Calculated properties

bare Si(100), with buckled dimers (p(2×2)) versus dried amorphous SiO2, with strained, exposed Si and 1.4 free OH per nm², initial uptake of GeH4 with no inhibitor, precursor supplied at 10 Pa by transition-state theory on rev-vdW-DF2//r2SCAN+rVV10 (no better than guessing on published processes) (remark: this method missed its lab check on sticking probabilities; first steps on ideal surfaces, not a film's selectivity; one patch of a glass that a learned potential made; the limits are for a further step that takes 1 s or no time; the slab has a lower form; this approach missed its lab check on selectivity; uptake on bare Si may be too low) -> low end of the range for log10 of the rate of uptake on bare silicon normalised to that on dried SiO2 at 400 °C 3.4, low end of the range for log10 of the rate of uptake on bare silicon normalised to that on dried SiO2 at 500 °C 3.0, low end of the range for log10 of the rate of uptake on bare silicon normalised to that on dried SiO2 at 600 °C 1.8, upper bound on log10 of the uptake rate ratio of bare Si to dried SiO2 at 400 °C 6.9, upper bound on log10 of the uptake rate ratio of bare Si to dried SiO2 at 500 °C 6.9, upper bound on log10 of the uptake rate ratio of bare Si to dried SiO2 at 600 °C 6.6